Computed values

crystal; symmetry; system; method; remark; result
amorphous In-Ga-Zn oxide (In:Ga:Zn = 1:4:1); -; O atom (bonded to 2 In and 1 Zn at 1.91 to 2.19 Å), defect-free, quenched sample 4; r2SCAN meta-GGA; "such values missed their lab check; a learned potential made the glass"; "oxygen-17 quadrupolar coupling C_Q 5.45 MHz; asymmetry parameter η of the electric field gradient tensor 0.49"
non-crystalline In–Ga–Zn oxide with [In]:[Ga]:[Zn] = 5:1:3; -; "O atom (neighbours Zn at 1.91 Å (which has 4 O), Zn at 1.97 Å (4 O), In at 2.20 Å (4 O), In at 2.33 Å (4 O); 2.63 Å from the defect) at an O vacancy with one H 2.5 Å away (charge -1; as H on metal; the missing O was bonded to 3 In and 1 Zn; the metals nearest to the vacant site are In at 1.6 Å, In at 1.8 Å, Zn at 2.7 Å, In at 2.7 Å and In at 3.3 Å)"; r2SCAN ΔSCF; "not checked against measurements; a learned potential made the glass; metals trap two of the electrons, and in HSE06 such forms are almost never as stable as charge +1; without the cell's charged background, about 0.2 eV higher per unit of positive charge"; oxygen 1s core-level binding energy minus its mean value in the film without defects -0.54 eV
monoclinic (P21/c) ZrO2 with N on 3.12% of the anion sites and compensating vacancies on 1.56% of the O sites; -; clamped to the polar phase's (111) plane at +2% biaxial strain, in its own lowest orientation, Zr32O61N2 cell; DFT (PBEsol); not checked against measurements; energy above the polar Pca2_1 film -19.4 meV per formula unit
(11-20) face of alpha-AlF3; -; reaction Al* + 3 F* + 2 HBr(g) → Al vacancy + AlFBr2(g) + 2 HF(g) at a top Al atom (originally bonded to 5 F), 1.39 nm² surface cell; ωB97M-V//r2SCAN+rVV10; r2SCAN+rVV10 missed its lab check on which materials etch; ΔE_rxn per atom removed (overall reaction) 4.49 eV
Al(iPr-amd)(CH3)2 adsorbed on Al-terminated NiAl(100); -; iPr-amd: N,N'-diisopropylacetamidinate; r2SCAN+rVV10//rev-vdW-DF2; "the same calculation in rev-vdW-DF2 missed its lab check on binding energies; some starts fell apart, so it may be short-lived"; "G_ads (harmonic), 10 Pa, 200 °C -0.80 eV; G_ads (harmonic), 10 Pa, 300 °C -0.43 eV; G_ads (harmonic), 10 Pa, 400 °C -0.07 eV"
O-site N near the a-Al2O3/a-InGa3Zn2O8 interface; -; site in the amorphous Al2O3 film, 5.2 Å off interface 1, CN = 4 (Al); HSE06 hybrid DFT; one site in one model; "total spin magnetisation in charge state +3 2 μ_B; shortest interatomic distance from the N atom to a bonded neighbour, O, charge state +3 1.215 angstrom; IAO-based partial atomic charge on N at total charge +3 -0.13 e; largest atomic Hirshfeld spin population, on N, charge state +3 0.99 μ_B"
monoclinic HfO2(-111) bearing 2.3 terminal OH and 2.3 bridging OH per nm² (hydroxylated); -; reaction O-H* + InCl3 → O-InCl2* + HCl (first ligand exchange), 1.31 nm² supercell; r2SCAN+rVV10; "this method missed its lab check on barriers; no saddle was found"; intrinsic activation energy (adsorbed state to transition state) 2.23 eV
Ti2AlN; No. 194; interstitial O diffusion; r2SCAN+rVV10 on rescaled r2SCAN geometries; not checked against measurements; "activation energy for migration in the (001) plane neglecting zero-point energy 1.71 eV; ZPE-corrected (001) in-plane migration barrier (ZPE from r2SCAN) 1.69 eV"
aluminium nitride; -; Re substitutional on Al, total spin moment of 0 μB in the +4 charge state and 1 μB in the +3 charge state; r2SCAN meta-GGA; "an unsure charge correction; one charge would lose its carrier to a band"; "ΔQ in the one-dimensional configuration coordinate diagram (+4/+3) 1.11 amu^½ Å; largest atomic displacement between the +4 and +3 charge states 0.07 angstrom"
the aqueous cleavage of the Si-H bond of SiF3-H by OH⁻ with N(CH3)4⁺; -; 3 further explicit waters, etchant at 1 mol/L, its parts already together, associative path; r2SCAN-D4/SMD//B3LYP-D4; "this method missed its lab check; no saddle was found, so a constrained structure stands in for it"; Gibbs free energy change at 25 °C from the separated reactants to transition state 1 (Si-O bond-forming step) 23.5 kJ/mol
SiO2 on Si0.75Ge0.25(001) strained to Si; -; "Si atom (bonded to 4 Si at 2.34 to 2.62 Å; 2.1 Å from the defect's centre; 3.4 Å into the Si0.75Ge0.25 from the interface) at a Ge vacancy (charge -1; spin moment 1 μB; 2.1 Å into the Si0.75Ge0.25 from the interface) in a stack"; r2SCAN ΔSCF on HSE06 geometries; "atoms' shifts narrowly missed their lab check; one small model of the interface; the alloy is an ordered stand-in; the mean of any spin-split line; the frozen core made Si's shifts 12% too large in test molecules"; Si 2p binding energy shift referenced to the average in the interior of defect-free Si0.75Ge0.25 -0.87 eV
amorphous In2O3; -; "O atom (bonded to 4 In; 3.43 Å from the defect) at interstitial H (charge +1; as a hydroxyl; nearest metals In at 2.5 Å, In at 2.6 Å, In at 2.6 Å, In at 3.0 Å and In at 3.4 Å)"; LAK on r2SCAN geometries; "such values missed their lab check; a learned potential made the glass"; oxygen-17 quadrupolar coupling C_Q 1.12 MHz